Simulation summary

formula & space group & system & measured & method & remark & result \\
\hline
MgGeN2 & P41212 & - & - & HSE & - & lattice thermal conductivity in its best direction at 300 K by the Boltzmann equation in HSE06 55.28 W/(m K) \\
BaCaSn2Te2O12 & P312 & temperature: 300 & - & HSE & - & lattice thermal conductivity in its best direction at 300 K by the Boltzmann equation in HSE06 7.30 W/(m K); mean lattice thermal conductivity with one isotope of each element at 300 K by the Boltzmann equation in HSE06 5.71 W/(m K); share of the heat-carrying phonons' scattering that is by four-phonon collisions at 300 K by the Boltzmann equation in HSE06 5.6 %; free path beyond which half of the heat is carried at 300 K by the Boltzmann equation in HSE06 30.6 nm; lattice thermal conductivity along a at 300 K by the Boltzmann equation in HSE06 7.30 W/(m K); lattice thermal conductivity along b at 300 K by the Boltzmann equation in HSE06 7.30 W/(m K) \\
BeB2O4 & No. 148 & temperature: 300, grain: 20 & - & HSE & - & lattice thermal conductivity in its best direction at 300 K by the Boltzmann equation in HSE06 135.43 W/(m K); mean lattice thermal conductivity with one isotope of each element at 300 K by the Boltzmann equation in HSE06 105.12 W/(m K); share of the heat-carrying phonons' scattering that is by four-phonon collisions at 300 K by the Boltzmann equation in HSE06 1.9 %; free path beyond which half of the heat is carried at 300 K by the Boltzmann equation in HSE06 325.1 nm; lattice thermal conductivity along a at 300 K by the Boltzmann equation in HSE06 87.06 W/(m K); lattice thermal conductivity along b at 300 K by the Boltzmann equation in HSE06 87.06 W/(m K) \\
Bi2AlCs3 & No. 12 & temperature: 300 & - & HSE & - & lattice thermal conductivity in its best direction at 300 K by the Boltzmann equation in HSE06 0.23 W/(m K); mean lattice thermal conductivity with one isotope of each element at 300 K by the Boltzmann equation in HSE06 0.19 W/(m K); share of the heat-carrying phonons' scattering that is by four-phonon collisions at 300 K by the Boltzmann equation in HSE06 16.3 %; free path beyond which half of the heat is carried at 300 K by the Boltzmann equation in HSE06 7.6 nm; lattice thermal conductivity along a at 300 K by the Boltzmann equation in HSE06 0.16 W/(m K); lattice thermal conductivity along b at 300 K by the Boltzmann equation in HSE06 0.22 W/(m K) \\
NiGeO3 & No. 15 & temperature: 300 & - & HSE & without scattering by spins & lattice thermal conductivity in its best direction at 300 K by the Boltzmann equation in HSE06 16.10 W/(m K); mean lattice thermal conductivity with one isotope of each element at 300 K by the Boltzmann equation in HSE06 11.40 W/(m K); lattice thermal conductivity along a at 300 K by the Boltzmann equation in HSE06 9.10 W/(m K); lattice thermal conductivity along b at 300 K by the Boltzmann equation in HSE06 9.24 W/(m K); lattice thermal conductivity along c at 300 K by the Boltzmann equation in HSE06 14.15 W/(m K) \\
SnAs2 & No. 62 & temperature: 300 & - & HSE & k-mesh untested & lattice thermal conductivity in its best direction at 300 K by the Boltzmann equation in HSE06 16.62 W/(m K); mean lattice thermal conductivity with one isotope of each element at 300 K by the Boltzmann equation in HSE06 7.70 W/(m K); lattice thermal conductivity along a at 300 K by the Boltzmann equation in HSE06 3.44 W/(m K); lattice thermal conductivity along b at 300 K by the Boltzmann equation in HSE06 16.62 W/(m K); lattice thermal conductivity along c at 300 K by the Boltzmann equation in HSE06 2.26 W/(m K) \\
Cs3RbHf2O6 & Ama2 & temperature: 300 & - & HSE & - & lattice thermal conductivity in its best direction at 300 K by the Boltzmann equation in HSE06 1.51 W/(m K); mean lattice thermal conductivity with one isotope of each element at 300 K by the Boltzmann equation in HSE06 0.89 W/(m K); share of the heat-carrying phonons' scattering that is by four-phonon collisions at 300 K by the Boltzmann equation in HSE06 25.0 %; free path beyond which half of the heat is carried at 300 K by the Boltzmann equation in HSE06 1.9 nm; lattice thermal conductivity along a at 300 K by the Boltzmann equation in HSE06 1.51 W/(m K); lattice thermal conductivity along b at 300 K by the Boltzmann equation in HSE06 0.50 W/(m K) \\
ScHO & No. 216 & temperature: 300 & - & HSE & - & lattice thermal conductivity in its best direction at 300 K by the Boltzmann equation in HSE06 23.70 W/(m K); mean lattice thermal conductivity with one isotope of each element at 300 K by the Boltzmann equation in HSE06 23.71 W/(m K); share of the heat-carrying phonons' scattering that is by four-phonon collisions at 300 K by the Boltzmann equation in HSE06 5.5 %; free path beyond which half of the heat is carried at 300 K by the Boltzmann equation in HSE06 35.5 nm; lattice thermal conductivity along a at 300 K by the Boltzmann equation in HSE06 23.70 W/(m K); lattice thermal conductivity along b at 300 K by the Boltzmann equation in HSE06 23.70 W/(m K) \\
BeI2 & No. 33 & temperature: 300 & - & HSE & - & lattice thermal conductivity in its best direction at 300 K by the Boltzmann equation in HSE06 1.32 W/(m K); mean lattice thermal conductivity with one isotope of each element at 300 K by the Boltzmann equation in HSE06 1.08 W/(m K); share of the heat-carrying phonons' scattering that is by four-phonon collisions at 300 K by the Boltzmann equation in HSE06 16.0 %; free path beyond which half of the heat is carried at 300 K by the Boltzmann equation in HSE06 11.1 nm; lattice thermal conductivity along a at 300 K by the Boltzmann equation in HSE06 1.12 W/(m K); lattice thermal conductivity along b at 300 K by the Boltzmann equation in HSE06 0.80 W/(m K) \\
NiBr2O6 & No. 143 & temperature: 300 & - & HSE & without scattering by spins & lattice thermal conductivity in its best direction at 300 K by the Boltzmann equation in HSE06 1.29 W/(m K); mean lattice thermal conductivity with one isotope of each element at 300 K by the Boltzmann equation in HSE06 1.07 W/(m K); lattice thermal conductivity along a at 300 K by the Boltzmann equation in HSE06 1.29 W/(m K); lattice thermal conductivity along b at 300 K by the Boltzmann equation in HSE06 1.29 W/(m K); lattice thermal conductivity along c at 300 K by the Boltzmann equation in HSE06 0.63 W/(m K) \\
Sn7Ba4K2Sb2O24 & No. 2 & temperature: 300 & - & HSE & - & lattice thermal conductivity in its best direction at 300 K by the Boltzmann equation in HSE06 5.10 W/(m K); mean lattice thermal conductivity with one isotope of each element at 300 K by the Boltzmann equation in HSE06 3.31 W/(m K); share of the heat-carrying phonons' scattering that is by four-phonon collisions at 300 K by the Boltzmann equation in HSE06 6.4 %; free path beyond which half of the heat is carried at 300 K by the Boltzmann equation in HSE06 33.1 nm; lattice thermal conductivity along a at 300 K by the Boltzmann equation in HSE06 1.60 W/(m K); lattice thermal conductivity along b at 300 K by the Boltzmann equation in HSE06 3.25 W/(m K) \\
zeta-V2O5 & - & temperature: 300 & V2O5 (Pmmn): thermal conductivity 4.4 W/(m K) (298 K) & HSE & - & lattice thermal conductivity in its best direction at 300 K by the Boltzmann equation in HSE06 6.66 W/(m K); mean lattice thermal conductivity with one isotope of each element at 300 K by the Boltzmann equation in HSE06 4.09 W/(m K); share of the heat-carrying phonons' scattering that is by four-phonon collisions at 300 K by the Boltzmann equation in HSE06 13.6 %; free path beyond which half of the heat is carried at 300 K by the Boltzmann equation in HSE06 24.5 nm; lattice thermal conductivity along a at 300 K by the Boltzmann equation in HSE06 2.38 W/(m K); lattice thermal conductivity along b at 300 K by the Boltzmann equation in HSE06 6.66 W/(m K) \\
anticotunnite Li2O & - & - & - & HSE & - & lattice thermal conductivity in its best direction at 300 K by the Boltzmann equation in HSE06 4.11 W/(m K) \\
WAlO4 & No. 12 & temperature: 300 & - & HSE & - & lattice thermal conductivity in its best direction at 300 K by the Boltzmann equation in HSE06 44.98 W/(m K); mean lattice thermal conductivity with one isotope of each element at 300 K by the Boltzmann equation in HSE06 32.66 W/(m K); share of the heat-carrying phonons' scattering that is by four-phonon collisions at 300 K by the Boltzmann equation in HSE06 2.6 %; free path beyond which half of the heat is carried at 300 K by the Boltzmann equation in HSE06 72.3 nm; lattice thermal conductivity along a at 300 K by the Boltzmann equation in HSE06 24.86 W/(m K); lattice thermal conductivity along b at 300 K by the Boltzmann equation in HSE06 44.98 W/(m K) \\
TlPbCuSiO4 & P21 & - & - & HSE & - & lattice thermal conductivity in its best direction at 300 K by the Boltzmann equation in HSE06 0.58 W/(m K) \\
Cs2CuTaSe4 & Fddd & temperature: 300 & - & HSE & - & lattice thermal conductivity in its best direction at 300 K by the Boltzmann equation in HSE06 0.71 W/(m K); mean lattice thermal conductivity with one isotope of each element at 300 K by the Boltzmann equation in HSE06 0.39 W/(m K); share of the heat-carrying phonons' scattering that is by four-phonon collisions at 300 K by the Boltzmann equation in HSE06 24.7 %; free path beyond which half of the heat is carried at 300 K by the Boltzmann equation in HSE06 3.9 nm; lattice thermal conductivity along a at 300 K by the Boltzmann equation in HSE06 0.71 W/(m K); lattice thermal conductivity along b at 300 K by the Boltzmann equation in HSE06 0.25 W/(m K) \\
RhCo3O6 & No. 146 & temperature: 300 & - & HSE & - & lattice thermal conductivity in its best direction at 300 K by the Boltzmann equation in HSE06 76.13 W/(m K); mean lattice thermal conductivity with one isotope of each element at 300 K by the Boltzmann equation in HSE06 71.04 W/(m K); share of the heat-carrying phonons' scattering that is by four-phonon collisions at 300 K by the Boltzmann equation in HSE06 1.0 %; free path beyond which half of the heat is carried at 300 K by the Boltzmann equation in HSE06 181.0 nm; lattice thermal conductivity along a at 300 K by the Boltzmann equation in HSE06 68.42 W/(m K); lattice thermal conductivity along b at 300 K by the Boltzmann equation in HSE06 68.42 W/(m K) \\
MoEr2O6 & No. 13 & temperature: 300 & - & HSE & - & lattice thermal conductivity in its best direction at 300 K by the Boltzmann equation in HSE06 4.50 W/(m K); mean lattice thermal conductivity with one isotope of each element at 300 K by the Boltzmann equation in HSE06 3.80 W/(m K); share of the heat-carrying phonons' scattering that is by four-phonon collisions at 300 K by the Boltzmann equation in HSE06 4.4 %; free path beyond which half of the heat is carried at 300 K by the Boltzmann equation in HSE06 38.0 nm; lattice thermal conductivity along a at 300 K by the Boltzmann equation in HSE06 3.27 W/(m K); lattice thermal conductivity along b at 300 K by the Boltzmann equation in HSE06 4.50 W/(m K) \\
SiTe2O8 & No. 5 & - & - & HSE & - & lattice thermal conductivity in its best direction at 300 K by the Boltzmann equation in HSE06 24.84 W/(m K) \\
La2SrO4 & No. 227 & - & - & HSE & - & lattice thermal conductivity in its best direction at 300 K by the Boltzmann equation in HSE06 7.82 W/(m K) \\
BeGeN2 & No. 122 & temperature: 300 & - & HSE & - & lattice thermal conductivity in its best direction at 300 K by the Boltzmann equation in HSE06 91.67 W/(m K); mean lattice thermal conductivity with one isotope of each element at 300 K by the Boltzmann equation in HSE06 99.80 W/(m K); share of the heat-carrying phonons' scattering that is by four-phonon collisions at 300 K by the Boltzmann equation in HSE06 1.2 %; free path beyond which half of the heat is carried at 300 K by the Boltzmann equation in HSE06 263.3 nm; lattice thermal conductivity along a at 300 K by the Boltzmann equation in HSE06 77.32 W/(m K); lattice thermal conductivity along b at 300 K by the Boltzmann equation in HSE06 77.32 W/(m K) \\
TaHf2O2N3 & No. 63 & temperature: 300, grain: 20 & - & HSE & - & lattice thermal conductivity in its best direction at 300 K by the Boltzmann equation in HSE06 17.59 W/(m K); mean lattice thermal conductivity with one isotope of each element at 300 K by the Boltzmann equation in HSE06 15.20 W/(m K); share of the heat-carrying phonons' scattering that is by four-phonon collisions at 300 K by the Boltzmann equation in HSE06 5.5 %; free path beyond which half of the heat is carried at 300 K by the Boltzmann equation in HSE06 81.6 nm; lattice thermal conductivity along a at 300 K by the Boltzmann equation in HSE06 16.56 W/(m K); lattice thermal conductivity along b at 300 K by the Boltzmann equation in HSE06 11.31 W/(m K) \\
ScY2N3 & No. 164 & - & - & HSE & - & lattice thermal conductivity in its best direction at 300 K by the Boltzmann equation in HSE06 12.74 W/(m K); rise in the lattice thermal conductivity in HSE06 at 300 K with one isotope of each element 0 % \\
TiO2 & C2/m & temperature: 300 & TiO2 (phase not stated): thermal conductivity 9 W/(m K) (in the basal plane, 273 K) & HSE & - & lattice thermal conductivity in its best direction at 300 K by the Boltzmann equation in HSE06 9.83 W/(m K); mean lattice thermal conductivity with one isotope of each element at 300 K by the Boltzmann equation in HSE06 6.93 W/(m K); share of the heat-carrying phonons' scattering that is by four-phonon collisions at 300 K by the Boltzmann equation in HSE06 7.7 %; free path beyond which half of the heat is carried at 300 K by the Boltzmann equation in HSE06 54.6 nm; lattice thermal conductivity along a at 300 K by the Boltzmann equation in HSE06 3.67 W/(m K); lattice thermal conductivity along b at 300 K by the Boltzmann equation in HSE06 9.83 W/(m K) \\
Pt2TiO6 & Pbcn & - & - & HSE & - & lattice thermal conductivity in its best direction at 300 K by the Boltzmann equation in HSE06 28.38 W/(m K) \\
GeS2 & P42/nmc & temperature: 300 & - & HSE06+D3 & - & lattice thermal conductivity in its best direction at 300 K by the Boltzmann equation in HSE06 36.86 W/(m K); mean lattice thermal conductivity with one isotope of each element at 300 K by the Boltzmann equation in HSE06 26.69 W/(m K); share of the heat-carrying phonons' scattering that is by four-phonon collisions at 300 K by the Boltzmann equation in HSE06 10.0 %; free path beyond which half of the heat is carried at 300 K by the Boltzmann equation in HSE06 52.5 nm; lattice thermal conductivity along a at 300 K by the Boltzmann equation in HSE06 36.86 W/(m K); lattice thermal conductivity along b at 300 K by the Boltzmann equation in HSE06 36.86 W/(m K) \\
PtS & No. 84 & temperature: 300 & - & HSE & - & lattice thermal conductivity in its best direction at 300 K by the Boltzmann equation in HSE06 43.62 W/(m K); mean lattice thermal conductivity with one isotope of each element at 300 K by the Boltzmann equation in HSE06 46.24 W/(m K); share of the heat-carrying phonons' scattering that is by four-phonon collisions at 300 K by the Boltzmann equation in HSE06 17.2 %; free path beyond which half of the heat is carried at 300 K by the Boltzmann equation in HSE06 187.2 nm; lattice thermal conductivity along a at 300 K by the Boltzmann equation in HSE06 43.62 W/(m K); lattice thermal conductivity along b at 300 K by the Boltzmann equation in HSE06 43.62 W/(m K) \\
rutile HfO2 & No. 136 & temperature: 300, grain: 20 & HfO2 (phase not stated): thermal conductivity 1.14 W/(m K) (298 to 698 K) & HSE & - & lattice thermal conductivity in its best direction at 300 K by the Boltzmann equation in HSE06 36.38 W/(m K); mean lattice thermal conductivity with one isotope of each element at 300 K by the Boltzmann equation in HSE06 27.93 W/(m K); share of the heat-carrying phonons' scattering that is by four-phonon collisions at 300 K by the Boltzmann equation in HSE06 5.0 %; free path beyond which half of the heat is carried at 300 K by the Boltzmann equation in HSE06 59.0 nm; lattice thermal conductivity along a at 300 K by the Boltzmann equation in HSE06 23.45 W/(m K); lattice thermal conductivity along b at 300 K by the Boltzmann equation in HSE06 23.45 W/(m K) \\
InCuSeS & No. 25 & temperature: 300 & - & HSE & - & lattice thermal conductivity in its best direction at 300 K by the Boltzmann equation in HSE06 8.95 W/(m K); mean lattice thermal conductivity with one isotope of each element at 300 K by the Boltzmann equation in HSE06 8.08 W/(m K); share of the heat-carrying phonons' scattering that is by four-phonon collisions in HSE06 at 300 K 22 %; free path beyond which half of the heat is carried at 300 K by the Boltzmann equation in HSE06 304.9 nm; lattice thermal conductivity along a at 300 K by the Boltzmann equation in HSE06 8.45 W/(m K); lattice thermal conductivity along b at 300 K by the Boltzmann equation in HSE06 8.95 W/(m K) \\
chalcopyrite FeAgSe2 & - & temperature: 300 & FeAgSe2 (phase not stated): thermal conductivity 0.03 W/(cm K) & HSE & without scattering by spins & lattice thermal conductivity in its best direction at 300 K by the Boltzmann equation in HSE06 1.25 W/(m K); mean lattice thermal conductivity with one isotope of each element at 300 K by the Boltzmann equation in HSE06 1.22 W/(m K); lattice thermal conductivity along a at 300 K by the Boltzmann equation in HSE06 1.25 W/(m K); lattice thermal conductivity along b at 300 K by the Boltzmann equation in HSE06 1.25 W/(m K); lattice thermal conductivity along c at 300 K by the Boltzmann equation in HSE06 1.14 W/(m K) \\
α-CuMoO4 & P-1 & temperature: 300 & - & HSE & without scattering by spins & lattice thermal conductivity in its best direction at 300 K by the Boltzmann equation in HSE06 1.65 W/(m K); mean lattice thermal conductivity with one isotope of each element at 300 K by the Boltzmann equation in HSE06 1.13 W/(m K); lattice thermal conductivity along a at 300 K by the Boltzmann equation in HSE06 1.65 W/(m K); lattice thermal conductivity along b at 300 K by the Boltzmann equation in HSE06 0.98 W/(m K); lattice thermal conductivity along c at 300 K by the Boltzmann equation in HSE06 0.90 W/(m K) \\
Zn2HfTiN4 & Pc & temperature: 300 & - & HSE & - & lattice thermal conductivity in its best direction at 300 K by the Boltzmann equation in HSE06 20.61 W/(m K); mean lattice thermal conductivity with one isotope of each element at 300 K by the Boltzmann equation in HSE06 20.27 W/(m K); share of the heat-carrying phonons' scattering that is by four-phonon collisions at 300 K by the Boltzmann equation in HSE06 4.2 %; free path beyond which half of the heat is carried at 300 K by the Boltzmann equation in HSE06 191.8 nm; lattice thermal conductivity along a at 300 K by the Boltzmann equation in HSE06 20.36 W/(m K); lattice thermal conductivity along b at 300 K by the Boltzmann equation in HSE06 19.81 W/(m K) \\